First-principles data

crystal	case	theory	remark	areal density of O(film)–Rh(electrode) contacts [per nm²]	minimum O(film)–Rh(electrode) interatomic distance d_min [angstrom]	average O(film)–Rh(electrode) bond length [angstrom]	areal density of Zr(film)–Rh(electrode) contacts [per nm²]	minimum Zr(film)–Rh(electrode) interatomic distance d_min [angstrom]	average Zr(film)–Rh(electrode) bond length [angstrom]
(001)-oriented polar orthorhombic Hf0.5Zr0.5O2 (space group Pca2_1) between short-circuited (111)-oriented rhodium electrodes	8 cation planes thick, ordered alloy, fcc Rh strained to fit the film, abrupt single-domain model, polarization counted from cubic fluorite, at the interface that the polarization points toward	r2SCAN+rVV10	not checked against measurements; the electrode is strained by up to 5.4%	7.6	2.14	2.17	18.9	2.62	3.26